{"formula": "ordered AgIn0.5Ga0.5Te2", "sg": "No. 82", "case": "temp. 300 K", "xc": "r2SCAN+rVV10", "wavenumber below which vibrational modes carry 50% of the heat current [cm-1]": 18, "wavenumber below which vibrational modes carry 90% of the heat current [cm-1]": 63}
{"formula": "ordered AgIn0.5Al0.5O2", "sg": "No. 164", "case": "temp. 300 K", "xc": "DFT-r2SCAN", "wavenumber below which vibrational modes carry 50% of the heat current [cm-1]": 91, "wavenumber below which vibrational modes carry 90% of the heat current [cm-1]": 220}
{"formula": "TiVO4", "sg": "No. 31", "case": "temp. 300 K", "xc": "r2SCAN+U", "wavenumber below which vibrational modes carry 50% of the heat current [cm-1]": 90, "wavenumber below which vibrational modes carry 90% of the heat current [cm-1]": 268}
{"formula": "YMgScS4", "sg": "No. 74", "case": "temp. 600 K", "xc": "DFT-r2SCAN", "wavenumber below which vibrational modes carry 50% of the heat current [cm-1]": 48, "wavenumber below which vibrational modes carry 90% of the heat current [cm-1]": 146}